CaY$_2$O$_4$ (calcium yttrium oxide) (Fd$\bar{3}$m)
functional: hybrid DFT (HSE06)
n-type Fermi surface complexity factor N$_v$*K* from HSE06: 1
HSE06 conduction-band effective mass in the light-mass direction: 0.51 m₀
largest principal electron effective mass (HSE06): 0.51 m₀
HSE06 minimum direct CB1–CB2 splitting near the CBM: 0.04 eV
assured N$_v$*K* for electrons (HSE06): 1
assured HSE06 electron DOS effective mass: 0.52 m₀

Laves phase U$_2$Fe$_3$Ge
functional: DFT (r2SCAN)
V/N: 15.6 Å^3/atom

Ni$_7$ZnP$_2$ (nickel zinc phosphide) (I4/mmm)
functional: DFT (r2SCAN)
compression modulus: 199 GPa

Tc$_5$Si$_3$ (technetium silicide) (I4/mcm), (001) slab
functional: DFT (r2SCAN)
vacuum work function: 4.55 eV